First-principles data

Calculations on NaAlS2 (R-3m) with GGA-PBEsol yield a relative permittivity εr (electronic contribution, averaged over directions) of 5.327, an isotropically averaged refractive index n(λ → ∞) of 2.308 and a birefringence (ne − no) of -0.253.